* trigonal Nb3SnS7Se (P3m1): DFT-LDA E_f -0.89 eV/atom
* orthorhombic ZrIrCu (Cmcm): optB88-vdW E_f -0.64 eV/atom